Simulation summary

r2SCAN run on KLi2PbF8 (P-1, no. 2) finished: saturation magnetisation μ_0M_s = 0.068 T